{"formula": "amorphous SiO2 slab bearing 4.1 OH per square nanometer of surface", "case": "band of the rock of CH3 bonded to Si (mixed with the antisymmetric Si-C stretch of CH3 bonded to Si; the 3rd highest in wavenumber of 3 such; one mode per cell) at the reacting site after the step O-H* + SiMe3Cl → O-SiMe2Cl* + CH4, 1.5 nm² supercell", "xc": "DFT-PBEsol", "remark": "such values missed their lab check in r2SCAN+rVV10; one small patch, and a learned potential made the glass; the product may have lower forms", "ω_harm [1/cm]": 671}
{"formula": "4H-SiC", "sg": "P63mc", "case": "interstitial C, 4H polytype, charge 0, Cs symmetry, local vibrational mode: the 2nd highest of 4, an asymmetric Si-C-Si stretch", "xc": "PBEsol at r2SCAN's lattice", "remark": "the ground state's spin is unsure", "harmonic vibrational wavenumber [1/cm]": 1004}
{"formula": "α-alumina", "case": "O_i-O_i, charge 0, C2 symmetry, local vibrational mode: the 2nd highest of 4 found about its light atoms, shared by the defect's O and O", "xc": "HSE06 at r2SCAN's lattice", "remark": "its lab check passed, but had no case like this; the structure may be metastable in r2SCAN", "harmonic vibrational wavenumber [1/cm]": 1361}
{"formula": "diamond cubic Si", "sg": "Fd-3m", "case": "B on Si's site next to N on Si's site, charge -1, C3v symmetry, local vibrational mode: the highest of 2, 2-fold degenerate", "xc": "PBEsol at r2SCAN's lattice", "harmonic vibrational frequency (64-site supercell, single k-point) [1/cm]": 718}
{"formula": "Ge(100)-(2×1)-H phase with all dimers doubly occupied as H–Ge–Ge–H", "case": "band of the rock of CH3 bonded to Si (the highest in wavenumber of 3 such; 3 modes per cell) at the reacting site after the step Ge-H* + SiMe3(NMe2) → Ge-SiMe3* + HNMe2, 1.3 nm² supercell", "xc": "r2SCAN+rVV10", "remark": "the product may have lower forms", "harmonic vibrational frequency (intensity-weighted average) [1/cm]": 847, "harmonic wavenumber after deuteration (H → D) [1/cm]": 705}
{"formula": "(0001) surface of β-Si3N4 bearing 6.0 NH2 and 6.0 NH per square nanometer", "case": "band of the symmetric C-H stretch of CH3 bonded to N (mixed with the C-H stretch of CH3 bonded to N; 2 modes per cell) at the reacting site after the step N-H* + HfCp(NMe2)3 → N-Hf(C5H5)(NMe2)2* + HNMe2, 1.5 nm² supercell", "xc": "r2SCAN+rVV10", "remark": "such values missed their lab check in r2SCAN+rVV10; the product may have lower forms", "harmonic vibrational frequency (intensity-weighted average) [1/cm]": 2920, "Morse estimate of the anharmonic vibrational wave number [1/cm]": 2783, "harmonic wavenumber after deuteration (H → D) [1/cm]": 2100}
{"formula": "tungstenite (tungsten disulfide)", "sg": "No. 194", "case": "N_S-Cl_S, 2H polytype, at the measured lattice, charge 0, C3v symmetry, local vibrational mode: the 3rd highest of 3, mostly of atoms other than the defect's N, in a phonon gap", "xc": "DFT-r2SCAN", "remark": "its lab check passed, but had no case like this", "harmonic vibrational wavenumber [1/cm]": 199, "harmonic vibrational frequency with the defect's ¹⁴N replaced by ¹⁵N [1/cm]": 199}
{"formula": "gaseous WS2⁺", "case": "doublet, cation of: tungsten disulfide", "xc": "ωB97X-D3(BJ)", "harmonic vibrational frequency of mode 1 of 3 (ascending order) [1/cm]": 220, "harmonic vibrational frequency of mode 2 of 3 (ascending order) [1/cm]": 607, "harmonic vibrational frequency of mode 3 of 3 (ascending order) [1/cm]": 630}
{"formula": "monoclinic HfO2", "sg": "P21/c", "case": "Ta on Hf's site next to interstitial H, charge 0, C1 symmetry, local vibrational mode: the highest of 3, mainly a stretch of Ta-H", "xc": "PBEsol at r2SCAN's lattice", "harmonic vibrational wavenumber [1/cm]": 1780}
{"formula": "monoclinic ZrO2", "sg": "P21/c", "case": "Nb on Zr's site next to interstitial H, charge -1, C1 symmetry, local vibrational mode: the 3rd highest of 3", "xc": "DFT-r2SCAN", "harmonic vibrational wavenumber [1/cm]": 957, "harmonic vibrational wavenumber after ¹⁶O → ¹⁸O isotopic substitution of one O atom near the defect [1/cm]": 953}
{"formula": "wurtzite AlN", "sg": "P63mc", "case": "interstitial C, charge -2, Cs symmetry, local vibrational mode: the 2nd highest of 2", "xc": "PBEsol at r2SCAN's lattice", "remark": "may lie within the host's longitudinal optical band", "harmonic vibrational wavenumber [1/cm]": 893}
{"formula": "gaseous SO2Br", "case": "name: bromodioxosulfur", "xc": "ωB97X-D3(BJ)", "harmonic vibrational frequency of mode 1 of 6 (ascending order) [1/cm]": 213, "harmonic vibrational frequency of mode 2 of 6 (ascending order) [1/cm]": 231, "harmonic vibrational frequency of mode 3 of 6 (ascending order) [1/cm]": 421, "harmonic vibrational frequency of mode 4 of 6 (ascending order) [1/cm]": 516, "harmonic vibrational frequency of mode 5 of 6 (ascending order) [1/cm]": 1172, "harmonic vibrational frequency of mode 6 of 6 (ascending order) [1/cm]": 1392}